Simulation summary

compound	space group	case	functional	minimum Cl–Si interatomic distance in charge state -2 [Å]	minimum Cl–Si interatomic distance in charge state -3 [Å]
zirconium orthosilicate	I4_1/amd, no. 141	Cl(i)	DD-RSH-CAM	2.19	2.10